[DD-PBE0 on r2SCAN+rVV10 geometries] Si-substituted perovskite BaTiO₃ (1 Si on Ti sites per 8 formula units), stress-free, space group Cm (remark: not checked against measurements; functionals give different space groups): calculated E_g = 3.43 eV
[rev-vdW-DF2] SiH₂Cl₂/CoSi(100) with mixed Co/Si termination (remark: this method missed its lab check on binding energies; some starts fell apart, so it may be short-lived): G_ads (harmonic), 10 Pa, 200 °C = -0.39 eV, G_ads (harmonic), 10 Pa, 300 °C = -0.13 eV, G_ads (harmonic), 10 Pa, 400 °C = 0.12 eV
[rev-vdW-DF2//r2SCAN+rVV10] clean tungsten (110) surface, bis(diethylamino)silane adsorbed on a full inhibitor layer of (dimethylamino)trimethylsilane (bound by SiMe3(NMe2) → SiC5H14N* + ½ H2; 2.0 per nm²), 1.48 nm² of surface per supercell (remark: not checked against measurements; it binds more strongly between the inhibitors): adsorption energy of the intact molecule, negative when bound = -0.57 eV
[DFT (PBEsol)] Ca₅Ag₃ (I4/mcm, No. 140), at the r2SCAN equilibrium geometry: G/A (ballistic) across (001) = 0.316 ×10¹⁵ S/m², G/A (ballistic) across (100) = 0.365 ×10¹⁵ S/m², G/A (ballistic) across (110) = 0.358 ×10¹⁵ S/m², G/A (ballistic) across (101) = 0.357 ×10¹⁵ S/m², G/A (ballistic) across (111) = 0.359 ×10¹⁵ S/m²
[r2SCAN ΔSCF] amorphous phase of InGaZnO₄ (3 K/ps quench), In atom (with a share of the trapped electrons; neighbours O at 2.06, 2.21, 2.41 and 2.42 Å; nearest metal In at 2.85 Å; 2.13 Å from the defect) at an O vacancy holding one H (charge -1; as H on metal; the missing O was bonded to 2 In, 1 Ga and 1 Zn; nearest metals In at 1.3 Å, In at 2.1 Å, Ga at 2.3 Å, Zn at 2.7 Å and Ga at 3.4 Å) (remark: not checked against measurements; a learned potential made the glass; metals trap two of the electrons, and in HSE06 such forms are almost never as stable as charge +1; without the cell's charged background, about 0.2 eV higher per unit of positive charge): ΔBE(In 3d) relative to the In mean in the defect-free film = -0.30 eV
[r2SCAN meta-GGA] Ta2NiS5 (Cmcm), r2SCAN structure, axes a < b < c (remark: without dispersion, so weakly bound layers or chains may lie too far apart; its Fermi surface is small, so slight doping could change this greatly; it has a gap, or nearly one, in some functional, so may be no metal): average Fermi velocity = 1.79 ×10⁵ m/s
[r2SCAN+rVV10] Al₂O₃ with an amorphous structure, reaction Al-O + CH3OH → Al-OCH3 + H-O of one molecule with one Al-O bond, one bond selected for low E_TS, r = 2.08 Å, CN(attacked Al) = 5 O, CN(leaving O) = 3 Al, θ(Al–O–Al) = 88° and 125° relative to the bond (remark: a learned potential made the glass; other bonds change too): ZPE(pre-reaction complex) − ZPE(free molecule) − ZPE(empty glass) = 0.15 eV
[r2SCAN+rVV10] 1 ML H(fcc)/Ru(0001), C atom (in C11H24N3Zr, which has no bond to the surface; bonded to H, 2 C and Zr; one of 5 alike) of reacted ZrCp(NMe2)3 (turned into C11H24N3Zr (with H from the slab, with no bond to the surface)), coverage = 0.99/nm2 (remark: other products may be lower): internuclear distance of the carbon-hydrogen bond = 1.08 angstrom, C-C bond distance = 1.42 angstrom, internuclear distance of the carbon-zirconium bond = 2.51 angstrom, height above the topmost non-hydrogen atom of the adsorbate-free surface = 5.3 angstrom
[r2SCAN meta-GGA] ZnO (space group P6_3mc) doped with 5.9×10²⁰ cm⁻³ of Sb replacing 1.39% of the Zn atoms, ordered neutral dopants, r2SCAN lattice parameters of the pristine host, site symmetry 3m, spin-orbit coupling neglected (remark: not checked against measurements; another form is close in energy, and other methods may prefer it): Fermi level position above the CBM (pristine host, same electron density, compensating jellium) = 0.872 eV
[DD-RSH-CAM] 2H-molybdenum disulphide, I incorporated on the S sublattice (IS) (remark: this method missed its lab check): (+/0) thermodynamic transition level above the valence band edge = 0.92 eV, (+/0) thermodynamic transition level below the conduction band edge = 0.55 eV, (0/-) thermodynamic transition level above the valence band edge = 1.34 eV, (0/-) thermodynamic transition level below the conduction band edge = 0.12 eV
[LAK on r2SCAN geometries] a-In–Ga–Zn–O with cation ratio In:Ga:Zn = 4:2:3, O atom (bonded to 1 In and 2 Ga; 2.60 Å from the defect) at an O vacancy holding one H (charge -1; as H on metal; the missing O was bonded to 1 In, 1 Ga and 2 Zn; nearest metals Zn at 1.6 Å, In at 2.0 Å, In at 2.2 Å, Zn at 2.3 Å and Ga at 3.0 Å) (remark: such values missed their lab check; a learned potential made the glass; it may ionize in a larger cell; metals trap two of the electrons, and in HSE06 such forms are almost never as stable as charge +1): ¹⁷O quadrupolar coupling constant C_Q = 4.77 MHz
[PBEsol on HSE06 geometries] beta-gallium(III) oxide (C2/m, No. 12), Ni incorporated on the Ga sublattice (NiGa), charge -1, spin 1, on the Ga site with 6 O at a mean 2.00 Å, about Cs symmetry: total gallium spin population = 0.03 electrons, total nickel spin population = 1.57 electrons, total oxygen spin population = 0.40 electrons
[scalar-relativistic MP2] an isolated pair of neutral B and Kr atoms, lowest electronic state found, relative to the separate atoms (remark: not checked against measurements): interatomic potential energy U(r) at r = 0.4 Å = 788.3 eV, interatomic potential energy U(r) at r = 0.45 Å = 572.3 eV, interatomic potential energy U(r) at r = 0.5 Å = 425.0 eV, interatomic potential energy U(r) at r = 0.6 Å = 250.8 eV, interatomic potential energy U(r) at r = 0.7 Å = 159.3 eV, interatomic potential energy U(r) at r = 0.8 Å = 104.5 eV
[r2SCAN meta-GGA] amorphous indium gallium oxide with an atomic In:Ga ratio of 3:1, O atom (neighbours Ga at 1.81 Å (which has 3 O), In at 2.11 Å (5 O), In at 2.15 Å (6 O); 2.98 Å from the defect) at an O vacancy (charge +1; the missing O was bonded to 2 In and 2 Ga; nearest metals Ga at 1.8 Å, Ga at 2.2 Å, In at 2.5 Å, In at 2.6 Å and In at 3.6 Å) (remark: a learned potential made the glass; it may ionize in a larger cell; this form is never the stable one in HSE06): s-orbital spin population in the atom's PAW sphere = 0.007 electrons, p-orbital spin population in the atom's PAW sphere = 0.040 electrons
[HSE06 on r2SCAN geometries] a-In–Ga–Zn–O with cation ratio In:Ga:Zn = 5:1:6, Zn atom (bonded to 4 O at 1.90 to 2.03 Å), defect-free, melt-quenched sample 3 (remark: such values missed their lab check; a learned potential made the glass): QCC C_Q for Zn-67 = -19.9 MHz
[transition-state theory on optB88-vdW//r2SCAN+rVV10] a-WO₃ with 4.1 OH/nm² (W native oxide model), bis(dimethylamino)dimethylsilane adsorbed, lateral cell area 1.46 nm², under 10 Pa of gas (remark: not checked against measurements; one patch of a glass that a learned potential made): log10 of the equilibrium fractional coverage by the intact molecule at 250 °C, ignoring reactions = -5.1